DFT results

Al$_6$P$_5$Sb(100) slab [C2], slab thickness = 17.7 Å / DFT-PBEsol / surface energy γ: 0.96 J/m2
KBaVF$_6$ [P3m1], neutral native K interstitial, 27-atom supercell / HISS / calculated highest occupied to lowest unoccupied eigenvalue gap: 0.876 eV / total spin moment per cell: 7 μ_B / maximum spin magnetic moment on a single atom: 2.345 μ_B
BaInP [P4/nmm], neutral In-on-Ba antisite defect, 24-atom supercell / DFT-r2SCAN / average nearest-neighbor outward relaxation at the defect site: -0.282 Å / largest displacement of a host atom: 0.337 Å
LaAgO(100) slab [P4/nmm], slab thickness = 12.0 Å / DFT-HSE06 (remark: doubtful: it includes the strain energy of another functional's geometry) / surface energy γ: 0.70 J/m2
K2TiWN4 [I-4], neutral K vacancy (site 1 of 2), 40-atom cell / r2SCAN+D3(BJ)-ATM (remark: doubtful: the moment doesn't fit the electron count, so bands are partly filled on this k-mesh) / total spin moment per cell: 0.850 μ_B / maximum spin magnetic moment on a single atom: 0.055 μ_B
MgRh$_4$Al$_3$ [P4/mmm] / DFT (LDA) / N(E) within ~0.4 eV of E$_F$: 0.187 states/eV per atom
Fe2Co5Ge [Pbam], Al substituting for Ge, 1 in 4 / DFT-PBEsol (remark: doubtful: it relaxed to a cell whose proportions differ from the given one's by over 8%) / substitution energy E$_{sub}$: -0.23 eV
In$_3$GaAl$_2$P$_6$ [Pm], neutral vacant P site (site 5 of 6), 24-atom supercell / TM (remark: doubtful: the moment doesn't fit the electron count, so bands are partly filled on this k-mesh) / total spin moment per cell: 0.780 μ_B / maximum spin magnetic moment on a single atom: 0.095 μ_B
Gd$_2$ZrO$_5$(001) slab [Cmcm], slab thickness = 16.3 Å / DFT-PBEsol / conduction band minimum below the vacuum level: 1.26 eV
NbSe$_2$ [P6$_3$/mmc], Si on the Se site (site 2 of 2), site fraction 1/32 / DFT (LDA) (remark: doubtful: it includes the strain energy of another functional's geometry) / substitution energy E$_{sub}$: 2.60 eV
Cu$_2$SbTe$_3$(010) slab [Cc], slab thickness = 22.0 Å / DFT-PBEsol / surface energy γ: 0.18 J/m2
AgSb3 [R-3m], (11-20) surface, 12.6 Å film / DFT (LDA) (remark: doubtful: it includes the strain energy of another functional's geometry) / surface energy γ: 0.69 J/m2
TiMo$_3$Se$_6$Te$_2$ [Imm2], P on the Se site (next to 3 Mo), site fraction 1/12 / HSE06+D3(BJ) / substitution energy E$_{sub}$: 1.41 eV
Sc4ZrRh5 [P4/mmm], Nb substituting for Zr, 1 in 4 / vdW-DF3-opt1 (remark: doubtful: it includes the strain energy of another functional's geometry) / substitution energy E$_{sub}$: 1.18 eV
VF$_3$ [Pm$\bar{3}$m], neutral vacant F site, 32-atom host supercell, F-rich regime / r2SCAN+rVV10 / formation enthalpy: 4.97 eV
HfZr$_2$Zn$_3$(110) slab [P4/mmm], slab thickness = 11.6 Å / r2SCAN+rVV10 / N(E) within ~0.2 eV of E$_F$: 0.698 states/eV per atom